DFT results

When a two-dimensional (2D) nanosheet of Cu₂Sb₂S₅ in C2/m, #12 (1-layer) is calculated with mBEEF, the near-Fermi-level density of states (DOS, window half-width ≈ 0.2 eV) is 0.548 states/eV per atom.

We ran DFT-LDA on a (001)-oriented surface of AgYMg₄ in Pmma, #51 (film thickness 15.3 Å) and found that its near-Fermi-level density of states (DOS, window half-width ≈ 0.2 eV) is 0.643 states/eV per atom.

We ran r2SCAN meta-GGA on the (110) surface of AgZn4 in C2/m (10.5 Å film) and found that its near-Fermi-level density of states (DOS, window half-width ≈ 0.2 eV) is 0.280 states/eV per atom.

We ran r2SCAN+SOC on GaY₃Si₃ in Imm2, #44 and found that its near-Fermi-level density of states (DOS, window half-width ≈ 0.2 eV) is 0.377 states/eV per atom.

We ran r2SCAN meta-GGA on a (101)-oriented surface of Ga₄NiTi₅ in P4/mmm, #123 (film thickness 11.0 Å) and found that its near-Fermi-level density of states (DOS, window half-width ≈ 0.2 eV) is 0.659 states/eV per atom, its near-E_F spin polarization is 9.28 % and its highest spin moment of any atom is 1.340 μB.

We ran HSE06 hybrid DFT on a (101̄0)-oriented surface of In₆Pd₂Rh in P3̄m1, #164 (film thickness 7.8 Å) (remark: doubtful) and found that its near-Fermi-level density of states (DOS, window half-width ≈ 0.2 eV) is 0.396 states/eV per atom.

When a (101̄0)-oriented surface of GaIrFe in P6̄2m, #189 (film thickness 10.3 Å) is calculated with HSE06 hybrid DFT, the near-Fermi-level density of states (DOS, window half-width ≈ 0.2 eV) is 0.274 states/eV per atom, the near-E_F spin polarization is -7.71 % and the highest spin moment of any atom is 3.539 μB.

When the (10-11) surface of Y4Rh2Au in R-3m (4.1 Å film) is calculated with BEEF-vdW (remark: doubtful), the near-Fermi-level density of states (DOS, window half-width ≈ 0.2 eV) is 1.071 states/eV per atom.

We ran DFT (PBEsol) on the (101) surface of rutile WO2 in P42/mnm (9.4 Å film) and found that its near-Fermi-level density of states (DOS, window half-width ≈ 0.2 eV) is 0.196 states/eV per atom.

When a (100)-oriented surface of rutile vanadium dioxide (film thickness 6.8 Å) is calculated with r2SCAN meta-GGA, the near-Fermi-level density of states (DOS, window half-width ≈ 0.2 eV) is 0.364 states/eV per atom, the near-E_F spin polarization is 100 % and the highest spin moment of any atom is 1.575 μB.

We ran HSEsol+SOC on ZrCo2P2 in P-3m1 and found that its near-Fermi-level density of states (DOS, window half-width ≈ 0.2 eV) is 0.567 states/eV per atom.

When a (100)-oriented surface of AlPd₂Ba in Pmmn, #59 (film thickness 4.3 Å) is calculated with r2SCAN meta-GGA, the near-Fermi-level density of states (DOS, window half-width ≈ 0.2 eV) is 0.234 states/eV per atom.